Simulation summary

We ran r2SCAN meta-GGA on RbK2Mg3H9 (R-3m) and found that its magnitude of CQ(K) is 0.987 MHz and its K NQR frequency ν_NQR (highest line) is 0.493 MHz.
We ran r2SCAN+rVV10 on NaSrPS4 (P21/m) and found that its magnitude of CQ(Sr) is 24.7 MHz, its Sr NQR frequency ν_NQR (highest line) is 4.02 MHz, its principal EFG component Vzz at the P site is 0.53 ×10²¹ V/m² and its asymmetry parameter η of the P EFG tensor is 0.55.
When tetragonal ScPdAu (I4mm) is calculated with r2SCAN meta-GGA, the magnitude of CQ(Pd) is 103 MHz and the Pd NQR frequency ν_NQR (highest line) is 30.8 MHz.
We ran r2SCAN+U+rVV10 on tetragonal In4CrCl6 (P4/mnc) and found that its magnitude of CQ(Cr) is 31.8 MHz and its Cr NQR frequency ν_NQR (highest line) is 15.9 MHz.
When monoclinic TlZn(SO4)Cl (P21/c) is calculated with r2SCAN meta-GGA, the magnitude of CQ(Cl) is 22.5 MHz and the Cl NQR frequency ν_NQR (highest line) is 11.2 MHz.
We ran r2SCAN+U on rhombohedral MgMnO2 (R-3m) and found that its magnitude of CQ(Mn) is 9.91 MHz, its Mn NQR frequency ν_NQR (highest line) is 2.96 MHz, its principal EFG component Vzz at the O site is 0.34 ×10²¹ V/m², its asymmetry parameter η of the O EFG tensor is 0.27, its magnitude of CQ(O) is 0.209 MHz and its O NQR frequency ν_NQR (highest line) is 0.062 MHz.
When tetragonal La2ScPt4Ge3 (P-4m2) is calculated with r2SCAN meta-GGA, the magnitude of CQ(Sc) is 16.1 MHz and the Sc NQR frequency ν_NQR (highest line) is 3.45 MHz.
When tetragonal Mg2ZnIn (I4/mmm) is calculated with r2SCAN meta-GGA, the magnitude of CQ(Zn) is 2.02 MHz, the Zn NQR frequency ν_NQR (highest line) is 0.606 MHz, the principal EFG component Vzz at the In site is -3.47 ×10²¹ V/m², the asymmetry parameter η of the In EFG tensor is 0.00, the magnitude of CQ(In) is 64.8 MHz and the In NQR frequency ν_NQR (highest line) is 10.8 MHz.
We ran r2SCAN+rVV10 on monoclinic BaZrZnAs3 (P21/m) and found that its magnitude of CQ(Zr) is 16.1 MHz, its Zr NQR frequency ν_NQR (highest line) is 4.66 MHz, its principal EFG component Vzz at the Zn site is 1.96 ×10²¹ V/m², its asymmetry parameter η of the Zn EFG tensor is 0.50, its magnitude of CQ(Zn) is 5.78 MHz and its Zn NQR frequency ν_NQR (highest line) is 1.66 MHz.
When trigonal NiGeF6 (P-31c) is calculated with r2SCAN+U, the magnitude of CQ(Ge) is 2.71 MHz, the Ge NQR frequency ν_NQR (highest line) is 0.452 MHz, the principal EFG component Vzz at the F site is 16.3 ×10²¹ V/m² and the asymmetry parameter η of the F EFG tensor is 0.23.
When hexagonal HfTiCAs (P63mc) is calculated with r2SCAN meta-GGA, the magnitude of CQ(As) is 37.6 MHz and the As NQR frequency ν_NQR (highest line) is 18.8 MHz.
We ran r2SCAN meta-GGA on Na2Sr(CO3)2 (R-3) and found that its magnitude of CQ(Sr) is 60.9 MHz, its Sr NQR frequency ν_NQR (highest line) is 10.2 MHz, its principal EFG component Vzz at the C site is 3.19 ×10²¹ V/m², its asymmetry parameter η of the C EFG tensor is 0.00, its principal EFG component Vzz at the O site is 12.3 ×10²¹ V/m² and its asymmetry parameter η of the O EFG tensor is 1.